First-principles data

BaSr2Zr2PbO9 (P3m1) / PBEsol (remark: doubtful: the cell and its end members may not have kept one structure) / energy of mixing ΔE_mix (reference states: Ba3Zr2PbO9 and Sr3Zr2PbO9, both in space group P-3m1) -0.704 meV/atom